Computed values

| compound | symmetry | case | functional | 4ph scattering rate Γ_4ph normalised by the total rate for heat-carrying modes at 300 K (BTE with r2SCAN force constants) [%] | phonon mean-free-path at a normalised accumulated thermal conductivity of 0.5 at 300 K (Peierls–Boltzmann equation, r²SCAN) [nm] |
|---|---|---|---|---|---|
| tetragonal CeThN2Te | I4mm | temperature: 300 | DFT-r2SCAN | 14 | 22.7 |
| tetragonal BaPdF4 (barium palladium fluoride) | I4/mcm | temperature: 300 | DFT-r2SCAN | 19 | 29.4 |